1. CaTi4N6 [Cmcm]: r2SCAN (remark: without LO-TO splitting) maximum zone-center phonon frequency (no LO-TO splitting) 905 cm-1
2. silver chromium fluoride Ag₂CrF₈ [P-1]: r2SCAN+U (remark: has imaginary modes; without LO-TO splitting) maximum zone-center phonon frequency (no LO-TO splitting) 623 cm-1
3. barium manganese tantalum oxide Ba₃Mn₂TaO₉ [C2/m]: r2SCAN+U (remark: has imaginary modes; without LO-TO splitting) maximum zone-center phonon frequency (no LO-TO splitting) 783 cm-1
4. strontium chlorapatite (Sr₅(PO₄)₃Cl): r2SCAN (remark: without LO-TO splitting) maximum zone-center phonon frequency (no LO-TO splitting) 1102 cm-1
5. iron iridium bromide FeIrBr₆ [P-31c]: r2SCAN+U+rVV10 (remark: without LO-TO splitting) maximum zone-center phonon frequency (no LO-TO splitting) 238 cm-1
6. In5As3S3 [Pmm2]: r2SCAN+rVV10 (remark: without LO-TO splitting) maximum zone-center phonon frequency (no LO-TO splitting) 361 cm-1
7. Ga1 Na1 O6 Se2 [Pnma]: r2SCAN (remark: has imaginary modes; without LO-TO splitting) maximum zone-center phonon frequency (no LO-TO splitting) 868 cm-1
8. Ho2NiB4O10 [P21/c]: r2SCAN+U (remark: without LO-TO splitting) maximum zone-center phonon frequency (no LO-TO splitting) 1146 cm-1
9. copper gold fluoride CuAuF₆ [P2₁/c]: r2SCAN (remark: without LO-TO splitting) maximum zone-center phonon frequency (no LO-TO splitting) 526 cm-1
10. BiInO3 [Pcca]: r2SCAN (remark: has imaginary modes; without LO-TO splitting) maximum zone-center phonon frequency (no LO-TO splitting) 650 cm-1
11. Ho1 I1 S1 [Pmmn]: r2SCAN+rVV10 (remark: without LO-TO splitting) maximum zone-center phonon frequency (no LO-TO splitting) 317 cm-1
12. strontium indium aluminum fluoride SrInAlF₆ [P312]: r2SCAN (remark: has imaginary modes; without LO-TO splitting) maximum zone-center phonon frequency (no LO-TO splitting) 555 cm-1
13. L12 Cu₃Ag: r2SCAN (remark: without LO-TO splitting) maximum zone-center phonon frequency (no LO-TO splitting) 225 cm-1
14. CsSr2Cl5 [Immm]: r2SCAN+rVV10 (remark: without LO-TO splitting) maximum zone-center phonon frequency (no LO-TO splitting) 245 cm-1
15. C2H10N2Nd2O16S4 [P-1]: r2SCAN+rVV10 (remark: without LO-TO splitting) maximum zone-center phonon frequency (no LO-TO splitting) 3352 cm-1
16. Ag2 Cd1 S1 Sn1 Te3 [Cm]: r2SCAN+rVV10 (remark: without LO-TO splitting) maximum zone-center phonon frequency (no LO-TO splitting) 301 cm-1